Computed values

Ba2Zn [I4/mmm] by DFT-PBEsol -> density of states within about 0.4 eV of the Fermi level 0.979 states/eV per atom
Bi2Ge3O9 [P63/m], Sc dopant on a Bi site, 1 in every 4 substituted by DFT (LDA) (remark: doubtful: it includes the strain energy of another functional's geometry) -> substitution energy -5.58 eV
Ag2HgGeS2Se2 [Fmm2], (110) surface, 5.8 Å film by DFT-PBEsol -> ionization potential 5.76 eV
ordered Sr2Si0.5Ge0.5O4 [Pc] by DFT-PBEsol -> energy of mixing from Sr2SiO4 and Sr2GeO4 in the P21/c structure 4.170 meV/atom
AgBSe2 [I-42d], (110) surface, 10.0 Å film by r²SCAN+D3(BJ)-ATM -> electron affinity 3.69 eV
CuO3Y(100) slab [Pnma], slab thickness = 12.4 Å by DFT-r2SCAN -> electron affinity 5.61 eV
In3Ga5NAs7 [P1] by DFT-PBEsol -> formation energy -0.07 eV/atom
ordered PbSnS1.5Te0.5(100) slab [P-1], slab thickness = 13.8 Å by r²SCAN+rVV10 (remark: doubtful: the cells may differ in a second way, such as a distortion that only some of them made, so their differences needn't come from the stated change) -> calculated smallest direct gap 1.133 eV